Calculated properties

According to r2SCAN, a neutral vacant titanium site in orthorhombic TiAl$_{2}$ [Cmcm] (36-atom cell, Ti-rich growth conditions) (remark: doubtful: it includes the strain energy of another functional's geometry) has an E$_{f}$ of 2.27 eV.

At the WC level, a neutral vacant oxygen site (next to 2 Al) in rhombohedral InAlO$_{3}$ [R32] (40-atom supercell, referenced to the pure elements) (remark: doubtful: it includes the strain energy of another functional's geometry) shows an E$_{f}$ of 5.37 eV.

At the PBEsol level, a neutral vacant silicon site in orthorhombic Zr$_{2}$CSi [Pmc2$_{1}$] (32-atom supercell, referenced to the pure elements) shows an E$_{f}$ of 1.57 eV.

At the rev-vdW-DF2 level, a neutral selenium-on-molybdenum antisite defect (site 1 of 3) in orthorhombic ordered W$_{0.25}$Mo$_{0.75}$Se$_{2}$ [Pmm2] (24-atom supercell, referenced to the pure elements) shows an E$_{f}$ of 5.04 eV.

According to r2SCAN+D3(BJ), a neutral Se-on-S antisite (site 1 of 3) in Hg8S3Se3Te2 [P3m1] (48-atom cell, from the pure elements) (remark: doubtful: it includes the strain energy of another functional's geometry) has an E$_{f}$ of 0.08 eV.

According to MACE-MPA-0 (machine-learned potential), a neutral Ta vacancy (next to 5 Al, 7 Cu and 4 Ta) in TaCuAl [Amm2] (36-atom cell, from the pure elements) has an E$_{f}$ of 2.84 eV.

According to PBEsol, a neutral vacant tin site (site 7 of 9) in monoclinic ordered Sn$_{0.9}$Si$_{0.1}$ [Cm] (30-atom cell, Sn-rich growth conditions) has an E$_{f}$ of 1.60 eV.

At the r2SCAN level, a neutral vacant silicon site in tetragonal ordered Si$_{0.5}$Ge$_{0.25}$Sn$_{0.25}$ [P-4m2] (32-atom supercell, referenced to the pure elements) shows an E$_{f}$ of 2.13 eV.

At the PBEsol level, a neutral native molybdenum interstitial in rhombohedral MoSiC$_{2}$ [R3m] (28-atom supercell, referenced to the pure elements) shows an E$_{f}$ of 2.17 eV.

At the PBE+D3(BJ) level, a neutral vacancy on the chlorine sublattice (site 2 of 2) in AlCl3 [C2/m, #12] ((001) biaxial strain ε = +2.4%, 32-atom cell, Cl-rich limit) shows an E$_{f}$ of 4.23 eV.

According to PBE+D3(BJ), a neutral vacant copper site in trigonal ordered CuIn$_{0.5}$Ga$_{0.5}$O$_{2}$ [P-3m1] (32-atom supercell, referenced to the pure elements) (remark: doubtful: it includes the strain energy of another functional's geometry) has an E$_{f}$ of 1.14 eV.

At the PET-OMat-S (machine-learned potential) level, a neutral niobium-on-molybdenum antisite defect in trigonal MoNbS$_{2}$Se$_{2}$ [P3m1] (24-atom supercell, referenced to the pure elements) (remark: doubtful: it includes the strain energy of another functional's geometry) shows an E$_{f}$ of -0.54 eV.

According to PBEsol, a neutral vacant hydrogen site in delta-titanium hydride [Fm-3m] (48-atom cell, H-rich growth conditions) has an E$_{f}$ of 0.94 eV.

According to r2SCAN+rVV10, a neutral native sulfur interstitial in trigonal ordered SnS$_{1.5}$Se$_{0.5}$ [P3m1] (36-atom supercell, referenced to the pure elements) (remark: doubtful: it includes the strain energy of another functional's geometry) has an E$_{f}$ of 1.29 eV.

According to PBE, a neutral Zr vacancy (site 1 of 2) in HfZr4N5 [R-3m] (30-atom cell, from the pure elements) has an E$_{f}$ of 3.04 eV.

According to PET-OMAD-S (machine-learned potential), a neutral interstitial hydrogen atom in B2 ruthenium aluminide [Pm-3m] (32-atom cell, Al-rich growth conditions) has an E$_{f}$ of 0.18 eV.